1. Cu₂Nb [P6/mmm]: HISS (remark: doubtful) density of states within about 0.4 eV of the Fermi level 0.259 states/eV per atom
2. Ga₃Ir₂Sc₃ [P31m], Hf at the Sc position, 1-in-9 replacement: OFR2 density of states within about 0.4 eV of the Fermi level 0.571 states/eV per atom
3. Al₃Ga₄InLa₂ [P-4m2], Au at the Ga position (site 1 of 3), 1-in-12 replacement: mBEEF density of states within about 0.4 eV of the Fermi level 0.401 states/eV per atom
4. AlC₃Ta₄ [P6₃/mmc], Fe at the Ta position (3-fold site), 12.5% Fe doping: LDA density of states within about 0.4 eV of the Fermi level 0.264 states/eV per atom
5. NaCl-type PPu, As at the P position, 1-in-16 replacement: PBEsol density of states within about 0.4 eV of the Fermi level 2.874 states/eV per atom, spin polarisation near the Fermi level 94.26 %, net spin moment of the cell 78.59 μB, largest spin moment on one atom 4.519 μB
6. Al₄Ir₃Rh [I4/mmm]: AM05 density of states within about 0.4 eV of the Fermi level 0.329 states/eV per atom
7. IrGe4 [P3121], Ag substituting for Ge (site 1 of 3), 1 in 24: LDA density of states within about 0.4 eV of the Fermi level 0.278 states/eV per atom
8. CoGeNiZn [F-43m]: PBEsol density of states within about 0.4 eV of the Fermi level 0.641 states/eV per atom, spin polarisation near the Fermi level -14.28 %, largest spin moment on one atom 0.534 μB